According to PET-OMAD-S (machine-learned potential), monoclinic Sn3SSeTe [C2] has an atomic volume of 27 A^3/atom. At the PBEsol level, YSH [P-6m2] shows an atomic volume of 15 A^3/atom.